DFT results

PBEsol ΔSCF on r2SCAN+rVV10 geometries run on clean (110)-oriented RuAl surface, surface Ru atom (bonded to 6 Al and 4 Ru, and to O of the adsorbate; level with the adsorbate-free surface's top heavy atom; one of 2 alike) beside reacted RuO4 (split into O2Ru (on Al and Ru) and 2 × O (on Al and Ru)), adsorbed at an areal density of 1.00/nm² (remark: its lab check passed, but had no case like this; its calibration, in a metal, may not carry over; other products may be lower) finished: Ru 3d5/2 binding energy (referenced to the Fermi level, calibrated to one measured line) = 278.98 eV
RPBE ΔSCF on r2SCAN+rVV10 geometries run on (2×2)-O_hcp/Ru(0001) at θ_O = 0.25, surface Ru atom (bonded to 9 Ru, and to N of the adsorbate; 1.1 Å below the adsorbate-free surface's top heavy atom) beside intact adsorbed NMe3, adsorbed at an areal density of 0.99/nm² (remark: its lab check passed, but had no case like this) finished: Ru 3d5/2 binding energy (referenced to the Fermi level, calibrated to one measured line) = 279.64 eV, Ru 3d5/2 binding energy shift relative to the substrate peak = -0.36 eV